Calculated properties

1. TiGeO4 [No. 109], neutral Ti vacancy, 48-atom cell, chemical potentials of the pure elements: DFT (PBEsol) defect formation energy 15.12 eV
2. W4Mo3 [C2/m], neutral W vacancy (site 1 of 2), 28-atom cell, Mo-rich: PET-OMat-S (machine-learned potential) defect formation energy 3.22 eV
3. Pb5HgTe6 [No. 12], neutral Te vacancy (site 2 of 2), 36-atom cell, chemical potentials of the pure elements: SevenNet-0 (machine-learned potential) (remark: doubtful: the cell's symmetry or starting geometry may have kept it from a lower structure) defect formation energy 0.87 eV
4. CsVSe3 [No. 20], neutral Cs vacancy, 40-atom cell, chemical potentials of the pure elements: DFT-LDA (remark: doubtful: it includes the strain energy of another functional's geometry) defect formation energy 3.47 eV
5. Ba3Cu2Si4 [No. 12], neutral Si on the Cu site, 27-atom cell, chemical potentials of the pure elements: MS1 (remark: doubtful: it includes the strain energy of another functional's geometry) defect formation energy -0.58 eV
6. Hf2AlN MAX phase [No. 194], neutral N vacancy, 32-atom cell, chemical potentials of the pure elements: DFT (PBEsol) defect formation energy 4.70 eV
7. TaRh2Al [I4/mmm], neutral Al vacancy, 32-atom cell, from the pure elements: DFT (r2SCAN) defect formation energy 2.26 eV
8. Ca2Rh3AlSi4 [P-4m2], neutral Si vacancy (site 2 of 3), 30-atom cell, from the pure elements: hybrid DFT (HSE06) (remark: doubtful: it includes the strain energy of another functional's geometry) defect formation energy 1.67 eV
9. MgPt5Sn [No. 123], neutral Mg on the Pt site (12-fold site), 28-atom cell, chemical potentials of the pure elements: DFT (PBEsol) defect formation energy -1.07 eV
10. V3Ru [No. 225], neutral Ru vacancy, 32-atom supercell, Ru-rich conditions: DFT (r2SCAN) (remark: doubtful) defect formation energy 4.85 eV
11. TaMo2Si6 [No. 21], neutral Ta vacancy, 36-atom cell, chemical potentials of the pure elements: vdW-DF3-opt2 (remark: doubtful: it includes the strain energy of another functional's geometry) defect formation energy 2.91 eV
12. Ge3SSeTe [No. 1], neutral Ge vacancy (next to 2 S, 3 Se and 1 Te), 36-atom cell, chemical potentials of the pure elements: DFT (PBEsol) defect formation energy 0.53 eV